crystal; case; method; remark; energy barrier measured from the start of the path [eV]; reverse activation energy from the adsorbed products [eV]
Si(110) surface with its remaining dangling bonds terminated by H; "reaction SiH2CH3* → SiH* + CH4(g) (elimination from an adsorbed fragment; the group's CH3 leaves with one of its own H atoms) at two bonded surface atoms (Ge-SiH2CH3 and Ge-H), A = 1.25 nm² per surface cell"; r2SCAN+rVV10; not checked against measurements; 2.76; 0.99